{"compound": "Sr4SnP", "space_group": "P4/mmm", "method": "PET-MAD-S 1.6 (machine-learned potential)", "frequency of the lowest Γ-point optical mode (negative values denote imaginary frequencies) [cm-1]": 38.52}
{"compound": "ScTiPt4Al2", "space_group": "P4/mmm", "method": "DFT (r2SCAN)", "frequency of the lowest Γ-point optical mode (negative values denote imaginary frequencies) [cm-1]": -56.66}
{"compound": "chalcopyrite CdSiAs2", "space_group": "I-42d", "system": "+3% [110]/[001] shear strain", "method": "MACE-MPA-0 (machine-learned potential)", "frequency of the lowest Γ-point optical mode (negative values denote imaginary frequencies) [cm-1]": 44.98}
{"compound": "ordered ZnS0.25Se0.75", "space_group": "P3m1", "system": "-1.5% biaxial strain parallel to (0001), zero out-of-plane strain", "method": "DFT (PBEsol)", "frequency of the lowest Γ-point optical mode (negative values denote imaginary frequencies) [cm-1]": 41.85, "orientationally averaged electronic relative permittivity ε_r,∞": 6.914, "n_∞ (orientational average)": 2.629, "birefringence Δn (n_e − n_o)": 0.034}
{"compound": "ordered Ba0.25Sr0.75LiSb", "space_group": "C2/m", "method": "DFT (PBEsol)", "frequency of the lowest Γ-point optical mode (negative values denote imaginary frequencies) [cm-1]": 57.80}
{"compound": "PtB", "space_group": "Cmcm", "system": "on the lattice of NiB", "method": "HISS", "frequency of the lowest Γ-point optical mode (negative values denote imaginary frequencies) [cm-1]": 193.4}
{"compound": "ordered SnPbSTe0.5Se0.5", "space_group": "Pm", "system": "+1.2% uniaxial deformation along [100]", "method": "rVV10", "frequency of the lowest Γ-point optical mode (negative values denote imaginary frequencies) [cm-1]": 22.15}
{"compound": "Mg3ZrAg4", "space_group": "P4/mmm", "method": "SOGGA", "frequency of the lowest Γ-point optical mode (negative values denote imaginary frequencies) [cm-1]": 48.63}
{"compound": "YNbO4", "space_group": "P2/c", "system": "[100] axis strained by +2.4%, remaining dimensions unchanged", "method": "hybrid DFT (HSE06)", "frequency of the lowest Γ-point optical mode (negative values denote imaginary frequencies) [cm-1]": 131.3}
{"compound": "CaPdGe", "space_group": "P63/mmc", "method": "DFT (PBEsol)", "frequency of the lowest Γ-point optical mode (negative values denote imaginary frequencies) [cm-1]": 47.60}
{"compound": "CsCl-type RuAl", "system": "+1.5% isotropic strain within the (110) plane", "method": "PET-MAD-S 1.6 (machine-learned potential)", "frequency of the lowest Γ-point optical mode (negative values denote imaginary frequencies) [cm-1]": 289.8}
{"compound": "ThCr2Si2-type LaCo2P2", "space_group": "I4/mmm", "method": "DFT (PBEsol)", "frequency of the lowest Γ-point optical mode (negative values denote imaginary frequencies) [cm-1]": 115.6}